Computed values

C4 Cr1 Ti3 (R-3m)
functional: SevenNet-0 (machine-learned potential)
remark: without LO-TO splitting
maximum zone-center phonon frequency (no LO-TO splitting): 681 cm-1

PbSnSeTe (P63mc)
functional: vdW-DF
average electron effective mass: 0.30 m₀

IrAgCu2Al4 (P3m1)
functional: r2SCAN meta-GGA
atomic volume: 14.9 A^3/atom

C1 Lu2 (P-3m1)
functional: r2SCAN meta-GGA
remark: doubtful
single-crystal elastic constant C44: 7.13 GPa

Hf2 Si4 Ti1 Zr1 (Pm), -4.5% uniaxial strain along [100]
functional: BLYP
DOS within ~0.2 eV of EF: 0.253 states/eV per atom

Hf1 Si1 V1 (P-62m)
functional: PET-OMat-S (machine-learned potential)
ΔHf: -0.65 eV per atom

Cl4 Cu4 I2 K1 Rb1 (Pm), +4.5% biaxial strain in the (100) plane, other dimensions held
functional: DFT (PBEsol)
remark: doubtful
hole effective mass mh* harmonically averaged over directions: 5.790 m₀

C2H8ClNOPb (P-1)
functional: B3PW91
computed bandgap: 3.91 eV